When the water-solvated anion C4H5O5⁻ (singlet, protonated at alcohol O and carboxyl O; ligand, in any protonation state: L-malate) is calculated with B3LYP-D4/C-PCM with 12 explicit outer waters, the average hydrogen-bond number ⟨NHB⟩ (donor: solute, acceptor: outer waters) is 1.3 and the average number of solute–outer water hydrogen bonds with the solute as acceptor is 6.7.